| formula | symmetry | case | method | remark | result | expt. |
|---|---|---|---|---|---|---|
| ordered In0.6Al0.4Sb | I-4m2, no. 119 | Vac_In^0 (site 1 of 2), 30 atoms/cell | HSE06 | - | calculated max. energy gap near E_F 0.709 eV; calculated ε(lowest unoccupied) − ε(highest occupied) 0.000 eV | - |
| MoNiP | Pnma, no. 62 | - | r2SCAN | - | density of states within about 0.4 eV of the Fermi energy 0.709 states/eV per atom | - |
| 3R-WS2 | R3m | sheet, 3 layers | r2SCAN+rVV10 | doubtful | conduction band minimum below the vacuum level 4.10 eV | - |
| alpha-cristobalite SiO2 | - | Au_Si, Au doping level: 25% | AM05 | doubtful | calculated max. energy gap near E_F 2.248 eV | undoped SiO2 (amorphous, fused silica): band gap = 9.0 eV (298 K) |
| face-centered tetragonal In | - | Li_In, 1 out of 32 | TM | - | density of states within about 0.4 eV of the Fermi energy 0.434 states/eV per atom | - |
| MoO3-II | - | Ga_Mo, 1 out of 8 | HSE06 | doubtful: it includes the strain energy of another functional's geometry | substitutional energy 4.11 eV | - |
| (1 0 1)-oriented Zr4AuGe surface | P4/mcc, no. 124 | d_slab = 4.2 Å | r2SCAN | - | average nearest-neighbour interatomic distance 2.775 Å; film thickness measured between the outermost atomic centers 2.794 Å; minimum interatomic distance 2.720 Å | - |
| SrAl2O4 | Ama2, no. 40 | N_O (site 1 of 3), N doping level: 12.5% | r2SCAN | - | net spin magnetization integrated over the cell 1 μB; largest atomic spin magnetic moment 0.619 μB | - |
| Sb2Se2Te | R-3m, no. 166 | W_Sb, 1 out of 14 | rVV10 | - | substitutional energy 1.53 eV | - |
| (0 1 0)-oriented Sr2IrAuIn4 surface | Amm2, no. 38 | d_slab = 4.5 Å | HSE06 | doubtful | density of states within about 0.2 eV of the Fermi energy 0.425 states/eV per atom | - |
| wurtz-stannite Cu2ZnSiS4 | - | - | WC | - | calculated max. energy gap near E_F 1.245 eV; calculated ε(lowest unoccupied) − ε(highest occupied) 1.245 eV | band gap = 3.04 eV (orthorhombic, wurtzite-derived) |
| Hf2B3C | Imm2, no. 44 | - | r2SCAN | - | enthalpy of formation -0.70 eV atom⁻¹ | - |